DFT results

At the DFT-HSE06 level, Tl2MoSCl5 (I4mm) shows a computed VBM–CBM gap of 1.84 eV.